Computed values

Fe4CoNi (space group P-3m1), transition: Curie / r²SCAN linear response, Monte Carlo / T_C (linear response): 1973 K
Fe5O8 (space group P4332), transition: Curie / r²SCAN linear response, Monte Carlo / T_C (linear response): 1054 K